Simulation summary

1. rhombohedral Co7Mo3Nb3 in R3m, -1% uniaxial strain along [0001]: MACE-MPA-0 (machine-learned potential) mean atomic volume 13.1 Å³/atom
2. cubic GaNi4CuSe8 in F-43m, -1.5% biaxial strain in the (110) plane: MACE-MPA-0 (machine-learned potential) mean atomic volume 18.9 Å³/atom
3. orthorhombic Zn3SSe2 in Imm2: PBEsol mean atomic volume 21.3 Å³/atom
4. hexagonal MoTaN2 in P-6m2: LDA mean atomic volume 10.1 Å³/atom